DFT results

- LaPd₄Sn₂(101) (I4/mcm), d_slab = 11.7 Å: DFT-HSE06 near-Fermi-level density of states (DOS, window half-width ≈ 0.2 eV) 0.415 states/eV per atom
- CaAu2Zn5 (Immm), (100) surface, 9.5 Å film: DFT-r2SCAN near-Fermi-level density of states (DOS, window half-width ≈ 0.2 eV) 0.421 states/eV per atom
- LaYGa2Al2 (P-3m1), (11-20) surface, 6.4 Å film: DFT-HSE06 near-Fermi-level density of states (DOS, window half-width ≈ 0.2 eV) 0.398 states/eV per atom
- AgAuCaY(110) (F4̄3m), d_slab = 7.6 Å: DFT-PBEsol (remark: doubtful) near-Fermi-level density of states (DOS, window half-width ≈ 0.2 eV) 0.758 states/eV per atom
- CoInNiSb (P2₁): DFT-PBEsol near-Fermi-level density of states (DOS, window half-width ≈ 0.2 eV) 0.603 states/eV per atom, polycrystalline shear modulus in the Voigt-Reuss-Hill approximation 18.35 GPa, VRH Young's modulus 52.64 GPa, Poisson's ratio (Hill) 0.434, isotropic aggregate VP 4.080 km s⁻¹, polycrystalline transverse sound velocity 1.389 km s⁻¹
- cobalt diselenide (P3̄m1), 2D sheet, 3-layer-thick film: DFT (LDA) near-Fermi-level density of states (DOS, window half-width ≈ 0.2 eV) 0.702 states/eV per atom
- Zr2RuGe2 (P4/mbm), (100) surface, 12.9 Å film: DFT-HSE06 near-Fermi-level density of states (DOS, window half-width ≈ 0.2 eV) 0.482 states/eV per atom
- AgAu₅Zn₄ (P4/mmm): DFT-PBEsol near-Fermi-level density of states (DOS, window half-width ≈ 0.2 eV) 0.252 states/eV per atom
- Ag₅Al, thin (112̄0)-oriented layer, thickness ≈ 9 Å, indexed as {110} in the underlying cubic cell, Pd substituted for the outermost Ag: DFT-HSE06 near-Fermi-level density of states (DOS, window half-width ≈ 0.2 eV) 0.284 states/eV per atom
- YRh2As2 (P4/nmm), (100) surface, 6.2 Å film: DFT-PBEsol near-Fermi-level density of states (DOS, window half-width ≈ 0.2 eV) 0.814 states/eV per atom
- Nb4AlSiC2 (P-6m2), (11-20) surface, 7.8 Å film: DFT-HSE06 near-Fermi-level density of states (DOS, window half-width ≈ 0.2 eV) 0.432 states/eV per atom
- SbSc₂Se (P6̄m2): DFT-HSE06 near-Fermi-level density of states (DOS, window half-width ≈ 0.2 eV) 0.364 states/eV per atom, avg. Fermi velocity vF 5.327 10⁵ m/s
- C₃Ti₂V(100) (I4/mmm), d_slab = 6.0 Å: MGGAC near-Fermi-level density of states (DOS, window half-width ≈ 0.2 eV) 0.523 states/eV per atom
- Pd3Au4 (Immm), (010) surface, 7.9 Å film: r2SCAN+SOC near-Fermi-level density of states (DOS, window half-width ≈ 0.2 eV) 0.604 states/eV per atom
- Ga₃Zr₅, thin (101)-oriented layer, approximately 7 Å thick, with In on the outermost Ga sites: DFT-PBEsol near-Fermi-level density of states (DOS, window half-width ≈ 0.2 eV) 1.201 states/eV per atom
- TiTaB3 (Cmcm), (001) surface, 6.1 Å film: optB88-vdW near-Fermi-level density of states (DOS, window half-width ≈ 0.2 eV) 0.424 states/eV per atom
- fluorite-type platinum dialuminide(311) (Fm3̄m), d_slab = 3.6 Å: r2SCAN+SOC near-Fermi-level density of states (DOS, window half-width ≈ 0.2 eV) 0.663 states/eV per atom
- Au₂NiZn (P4mm): DFT-r2SCAN near-Fermi-level density of states (DOS, window half-width ≈ 0.2 eV) 0.377 states/eV per atom, avg. Fermi velocity vF 6.677 10⁵ m/s
- AlIn₂Te₄(101) (I4̄2m), d_slab = 5.7 Å: DFT-HSE06 near-Fermi-level density of states (DOS, window half-width ≈ 0.2 eV) 0.536 states/eV per atom
- Ta₃V (Fm3̄m): DFT-r2SCAN near-Fermi-level density of states (DOS, window half-width ≈ 0.2 eV) 1.459 states/eV per atom, avg. Fermi velocity vF 4.769 10⁵ m/s
- Ge₂Ti₂W(101) (P4/mbm), d_slab = 12.3 Å: DFT-PBEsol near-Fermi-level density of states (DOS, window half-width ≈ 0.2 eV) 0.621 states/eV per atom
- Zr3Al2O (P4132), (001) surface, 3.7 Å film: DFT (LDA) near-Fermi-level density of states (DOS, window half-width ≈ 0.2 eV) 1.093 states/eV per atom
- OZr₂(001) (P4₂/mnm), d_slab = 4.9 Å: DFT-PBEsol near-Fermi-level density of states (DOS, window half-width ≈ 0.2 eV) 0.750 states/eV per atom
- ruthenium(IV) oxide(110) (C2/m), d_slab = 9.0 Å: TM near-Fermi-level density of states (DOS, window half-width ≈ 0.2 eV) 0.492 states/eV per atom